Task: estimate the DFT (r2SCAN) result for FeIr<sub>3</sub>(1 0 1) surface (space group I4/mmm, No. 139) (top layer a half-occupied layer of Fe, then Ir).
Answer: work function 4.6 eV

Task: estimate the DFT (r2SCAN) result for the (01-1) surface of Ta3S5 (space group P1) (ending in 5 S over 5 Ta, 5 S and Ta).
Answer: work function 5.9 eV

Task: estimate the DFT (r2SCAN) result for the (001) surface of TmZnSn2 (space group P4/nmm) (ending in half a plane of Sn over Tm).
Answer: work function 4.2 eV

Q: What does DFT (r2SCAN) give for GdNiSb<sub>2</sub>(1 0 1) surface (space group P4/nmm, No. 129) (top layer Sb, then NiSb)?
A: The work function is 4.5 eV.

Task: estimate the DFT (r2SCAN) result for orthorhombic MnCoSi(0 0 1) surface (top layer Mn, then Si).
Answer: work function 4.0 eV

Task: estimate the DFT (r2SCAN) result for SrRhTeO<sub>6</sub>(10-10) surface (space group P312, No. 149) (top layer a half-occupied layer of SrO<sub>2</sub>, then Te).
Answer: work function 4.8 eV

Task: estimate the DFT (r2SCAN) result for hexagonal diamond silicon(0001) surface (space group P6<sub>3</sub>/mmc, No. 194) (top layer Si, then Si).
Answer: work function 4.8 eV
In experiments on Si (Fd-3m), the work function is 4.85 eV (p-type).

Q: What does DFT (r2SCAN) give for Sc<sub>4</sub>In<sub>3</sub>Al(1 0 0) surface (space group P4/mmm, No. 123) (top layer a half-occupied layer of Sc, then In<sub>3</sub>Al)?
A: The work function is 3.5 eV.

Q: What does DFT (r2SCAN) give for Np<sub>2</sub>Co<sub>2</sub>In(1 1 0) surface (space group P4/mbm, No. 127) (top layer a half-occupied layer of In, then Np)?
A: The work function is 3.6 eV.

Task: estimate the r2SCAN+rVV10 result for Au<sub>3</sub>Sn<sub>2</sub>Sb<sub>2</sub>(2 0 -1) surface (space group C2/m, No. 12) (top layer Sn, then AuSb).
Answer: work function 4.5 eV

Task: estimate the DFT (r2SCAN) result for Y<sub>3</sub>Pd<sub>20</sub>P<sub>6</sub>(1 0 0) surface (space group Fm-3m, No. 225) (top layer a half-occupied layer of Pd, then 4 Pd and P).
Answer: work function 4.4 eV

Task: estimate the DFT (r2SCAN) result for MnCo<sub>2</sub>Al<sub>4</sub>(10-11) surface (space group R-3m, No. 166) (top layer Al, then Co, Al and Mn).
Answer: work function 4.2 eV

Q: What does DFT (r2SCAN) give for the (101) surface of CaRuZn (space group Imma) (ending in RuZn2 over Ca)?
A: The work function is 4.3 eV.

Q: What does DFT (r2SCAN) give for Mn<sub>3</sub>FeB<sub>4</sub>(1 0 0) surface (space group Pm, No. 6) (top layer a half-occupied layer of MnB, then FeB)?
A: The work function is 4.6 eV.

Task: estimate the DFT (r2SCAN) result for the (10-17) surface of Ta4Nb3 (space group R-3m) (ending in Ta4Nb3 over Ta4Nb3).
Answer: work function 4.7 eV

Q: What does DFT (r2SCAN) give for the (10-10) surface of ScRh6P4 (space group P-6) (ending in half a plane of Rh over Rh and P)?
A: The work function is 4.3 eV.

Task: estimate the DFT (r2SCAN) result for the (101) surface of NdCoSi3 (space group I4mm) (ending in Nd over Si).
Answer: work function 2.2 eV

Task: estimate the DFT (r2SCAN) result for Sc<sub>4</sub>Rh<sub>2</sub>Pd(01-12) surface (space group R-3m, No. 166) (top layer 2 Sc, then 2 Rh).
Answer: work function 2.9 eV

Task: estimate the DFT (r2SCAN) result for the (001) surface of Mg5Pd6Si (space group Cmmm) (ending in half a plane of Mg over 3 Pd).
Answer: work function 3.1 eV

Q: What does DFT (r2SCAN) give for Fe<sub>6</sub>GaSi(1 0 1) surface (space group P4/mmm, No. 123) (top layer 2 Fe, then GaSi)?
A: The work function is 3.8 eV.

Q: What does DFT (r2SCAN) give for Ba<sub>3</sub>IrO<sub>7</sub>(0 0 1) surface (space group P4/mbm, No. 127) (top layer 2 O, then BaIrO<sub>2</sub>)?
A: The work function is 6.2 eV.

Task: estimate the DFT (r2SCAN) result for Yb<sub>3</sub>Pd<sub>2</sub>Ga<sub>9</sub>(0 1 1) surface (space group Immm, No. 71) (top layer a half-occupied layer of Ga, then Ga and Pd).
Answer: work function 4.2 eV

Task: estimate the DFT (r2SCAN) result for Mg<sub>4</sub>Rh<sub>7</sub>P<sub>6</sub>(1 0 0) surface (space group Im-3m, No. 229) (top layer P, then Mg<sub>4</sub>Rh<sub>2</sub>).
Answer: work function 4.0 eV

Q: What does DFT (r2SCAN) give for the (10-10) surface of SrPtSbO6 (space group P312) (ending in half a plane of SrO2 over Sb)?
A: The work function is 5.6 eV.

Q: What does DFT (r2SCAN) give for E-phase Mg<sub>3</sub>Cr<sub>2</sub>Al<sub>18</sub>(1 0 0) surface (top layer 2 Al, then MgAl<sub>4</sub>)?
A: The work function is 4.3 eV.

Q: What does DFT (r2SCAN) give for the (211) surface of LuCu2O4 (space group I41/a) (ending in Cu over O)?
A: The work function is 4.5 eV.

Task: estimate the DFT (r2SCAN) result for Sc<sub>3</sub>Mg<sub>2</sub>In(10-10) surface (space group P-3m1, No. 164) (top layer ScMg, then ScIn).
Answer: work function 3.5 eV

Q: What does DFT (r2SCAN) give for CaZn<sub>2</sub>(1 1 0) surface (space group Imma, No. 74) (top layer Zn, then Ca)?
A: The work function is 3.3 eV.

Task: estimate the DFT (r2SCAN) result for RuIr<sub>3</sub>O<sub>8</sub>(0 1 1) surface (space group Immm, No. 71) (top layer 2 O, then 2 Ir).
Answer: work function 6.0 eV

Q: What does DFT (r2SCAN) give for Ti<sub>2</sub>Ni(1 1 1) surface (space group Fd-3m, No. 227) (top layer 3 Ni, then 3 Ti)?
A: The work function is 4.2 eV.

Q: What does DFT (r2SCAN) give for TaMo<sub>3</sub>B<sub>2</sub>C<sub>2</sub>(0 1 1) surface (space group Amm2, No. 38) (top layer B, then B and Ta)?
A: The work function is 4.3 eV.

Task: estimate the DFT (r2SCAN) result for NdCr<sub>4</sub>Al<sub>8</sub>(1 0 0) surface (space group I4/mmm, No. 139) (top layer Al, then Al and 4 Cr).
Answer: work function 4.6 eV